Calculated properties

With derived from a calculation of masses (PBEsol's bands fitted to HSE06's, without spin-orbit coupling), we obtain for ordered Hf0.5Zr0.5S3 (space group Pm) (carriers: electrons) a limited density-of-states mass of the electrons in HSE06 of 0.62 mₑ.